| crystal | system | method | remark | G_rel of the product complex (25 °C, reference: infinitely separated reactants) [kJ/mol] |
|---|---|---|---|---|
| aqueous-phase scission of the titanium–oxygen bond in TiF3-OTi(OH)3 (a molecular model for TiO2) by HCl | with 3 extra waters treated explicitly, 1 mol L⁻¹ preassembled etchant, metal first coordinates the incoming group | LC-ωPBE-D3(BJ)/SMD//B3LYP-D4 | this method missed its lab check; includes the metal's uptake of water; the metal may hold too few waters; forms with a further bridge, which can be much lower, were left out | -9.6 |